Within r²SCAN, ordered Na₀.₅Li₀.₅MgF₃ (space group Amm2) (at 2.5 GPa) is found to have a cell parameter a of 7.195 Å, a lattice parameter b of 2.913 Å, a length of lattice vector c of 9.463 Å, a mass density of 3.224 g/cc, a mean nearest-neighbour distance of 1.987 Å and a min. Na–1NN distance of 2.217 Å.
Within PBE, TiPtAl₂ intermetallic (space group Fm3̄m) is found to have a cell parameter a of 6.243 Å, a mass density of 8.106 g/cc, a mean nearest-neighbour distance of 2.703 Å, a min. Al–1NN distance of 2.703 Å and a longest Al–neighbour distance in the first coordination sphere of 2.703 Å.
Within PBE, LiMg₆GaO₈ (lithium magnesium gallium oxide) (space group P4/mmm) is found to have a cell parameter a of 4.233 Å, a length of lattice vector c of 8.490 Å, a mass density of 3.826 g/cc, a mean nearest-neighbour distance of 2.042 Å, a min. O–1NN distance of 1.926 Å and a longest O–neighbour distance in the first coordination sphere of 2.318 Å.
ordered Sn₁.₅Ge₁.₅As₄ (space group R3) was studied in PBE, where its cell parameter a equals 12.70 Å, its length of lattice vector c equals 7.854 Å, its mass density equals 5.332 g/cc, its mean nearest-neighbour distance equals 2.546 Å, its min. Ge–1NN distance equals 2.489 Å and its longest Ge–neighbour distance in the first coordination sphere equals 2.545 Å.